Computed values

* BaSrAsI [P-3m1]: r2SCAN meta-GGA net magnetic moment 0.00 μB/atom
* HfTaInC [R3m]: r2SCAN meta-GGA net magnetic moment 0.00 μB/atom
* Ba5Sr2Pd [I4/m]: r2SCAN meta-GGA net magnetic moment 0.00 μB/atom
* Li2MnTeO6 [R3]: r2SCAN+U net magnetic moment 0.00 μB/atom
* C3S2Cl4 [Cmme]: r2SCAN+D4 net magnetic moment 0.00 μB/atom
* BaRuH8 [Cmcm]: r2SCAN meta-GGA net magnetic moment 0.00 μB/atom
* CaCdB2O5 [P1]: r2SCAN meta-GGA net magnetic moment 0.00 μB/atom
* MgI2 [P63mc]: r2SCAN+rVV10 net magnetic moment 0.00 μB/atom